crystal & symmetry & case & method & remark & work function [eV] \\
\hline
(101)-oriented MoPt surface & No. 123 & 9.0 Å thick film & LDA & - & 5.35 \\
(100)-oriented Pt4Au surface & No. 87 & 9.4 Å thick film & PBEsol & - & 5.43 \\
(0001)-oriented Mo3InS3 surface & No. 176 & 6.6 Å thick film & r²SCAN & - & 4.53 \\
MgHfPtZn & F-43m & (110) surface, 9.1 Å film & PBEsol & - & 4.16 \\
Ta2Te3 & - & neutral V(Te) defect (site 3 of 3) in a sheet, cell size N_atoms = 30 & r²SCAN & - & 4.38 \\
(110)-oriented FeCo2Ni2 surface & No. 107 & 5.2 Å thick film & HSE06 & - & 4.38 \\
(001)-oriented CaAgGa4 surface & No. 12 & 15.5 Å thick film & HSE06 & - & 4.32 \\
(001)-oriented Nb3N surface & No. 62 & 8.1 Å thick film & r²SCAN & - & 3.53 \\
Hf2CSb & R-3m & (11-20) surface, 10.1 Å film & r²SCAN & - & 4.13 \\
(11-20)-oriented Ag3Cu4 surface & No. 166 & 5.5 Å thick film & r²SCAN & doubtful: the k-mesh, or the interpolation on it, may be too coarse & 4.24 \\
(001)-oriented PtNi2 surface & No. 141 & 22.0 Å thick film & HSE06 & doubtful & 4.69 \\
(11-20)-oriented HfPo surface & No. 194 & 9.3 Å thick film & HSE06 & - & 3.61 \\
NbCoP & Pnma & (010) surface, 7.1 Å film & LDA & - & 4.62 \\
(110)-oriented V5Mo4Rh surface & No. 123 & 8.6 Å thick film & HSE12 & - & 4.71 \\
Sc4C2F3 & No. 164 & two-dimensional structure, 2 monolayers & rVV10 & - & 4.00 \\
(010)-oriented Ti2HfMoC4 surface & No. 12 & 7.7 Å thick film & HSE06 & - & 3.74 \\
(10-10)-oriented Pt3Bi4Te2 surface & No. 157 & 6.1 Å thick film & HSE06 & - & 4.56 \\
LaIn & - & (110) film, about 14 Å thick, with Ag for the outermost In & PBEsol & - & 3.06 \\
(100)-oriented ZrTi2Nb6 surface & No. 12 & 9.6 Å thick film & r²SCAN+SOC & - & 3.53 \\
MgHfBi & - & slab model of the (100) surface, ~11 Å thick ({110} of the parent tetragonal lattice) & HISS & - & 4.04 \\
(110)-oriented LaYInGa surface & No. 99 & 13.0 Å thick film & r²SCAN+SOC & - & 3.42 \\
(110)-oriented Sr2MgSn surface & No. 225 & 14.2 Å thick film & r²SCAN+D3(BJ)-ATM & - & 3.12 \\
SrCo2Ga2 & - & (100) film, about 10 Å thick, with Sn for the outermost Ga & r²SCAN & doubtful & 3.69 \\
(100)-oriented LaPdGaAl2 surface & No. 44 & 8.6 Å thick film & r²SCAN+SOC & - & 3.86 \\
(110)-oriented FePt4Zn surface & No. 123 & 3.9 Å thick film & PBEsol & - & 5.34 \\
(001)-oriented LaNiGe2 surface & No. 62 & 15.7 Å thick film & r²SCAN & - & 3.79 \\
(010)-oriented Sc6IrCo5 surface & No. 65 & 13.1 Å thick film & r²SCAN & - & 4.03 \\
Hf4C2SbAs & P-6m2 & (11-20) surface, 8.4 Å film & r²SCAN+D3(BJ)-ATM & - & 3.93 \\
(101)-oriented MgY8S4 surface & No. 87 & 7.3 Å thick film & HSE06 & - & 3.08 \\
Y3NiZn2Al3 & P-62m & (10-10) surface, 12.0 Å film & vdW-DF3-opt2 & - & 3.32 \\
(11-20)-oriented Ti3VCN3 surface & No. 160 & 4.4 Å thick film & PBEsol & - & 3.62 \\
(10-10)-oriented Pt3Cu surface & No. 166 & 6.3 Å thick film & r²SCAN & - & 5.55 \\